Calculations on Si8CGe7 [Amm2] (+1% uniaxial strain along [100]) with r²SCAN yield a calculated band gap E$_{g}$ of 0.0 eV.
Calculations on PNbO4 [Cmcm] with GGA-PBE yield a lowest zone-center optical phonon frequency (negative if imaginary) of -277.4 cm⁻¹.
Calculations on hexagonal Nb$_{4}$VSe$_{8}$ [P6$_{3}$/mmc, hexagonal] (pressure: 4 GPa) with HSE yield a net magnetization of 0.2 μB/atom.
With MACE-MPA-0 (machine-learned potential), we obtain for cubic TiTaRu$_{2}$ [Fm$\bar{3}$m, cubic] a lowest zone-center optical phonon frequency (negative if imaginary) of 145.2 cm⁻¹.